- La3FeSb (space group P4mm): HSE06 hybrid DFT (remark: without LO-TO splitting) top optical phonon 208 cm-1
- WMo8 (space group I4/mmm), +3.6% biaxial strain parallel to (100): PET-MAD-S 1.6 (machine-learned potential) (remark: without LO-TO splitting) top optical phonon 246 cm-1
- Ba2AgAuAs2 (space group P-6m2): r2SCAN meta-GGA (remark: without LO-TO splitting) top optical phonon 161 cm-1
- CoGe2 (space group Cmce): HSE06 hybrid DFT (remark: without LO-TO splitting) top optical phonon 300 cm-1
- KNaAg2C4N4 (space group P2/m), P = 2 GPa: DFT (PBEsol) (remark: without LO-TO splitting) top optical phonon 2175 cm-1
- Re2CoZn (space group P4mm), on the lattice of Mn2CoZn: r2SCAN meta-GGA (remark: without LO-TO splitting) top optical phonon 226 cm-1
- Pd3In (space group Pm-3m), +2% uniaxial strain along [001], other dimensions held: DFT-LDA (remark: without LO-TO splitting) top optical phonon 204 cm-1
- VNbMoP3 (space group R3), +0.8% biaxial strain in the (0001) plane: SevenNet-0 (machine-learned potential) (remark: without LO-TO splitting) top optical phonon 326 cm-1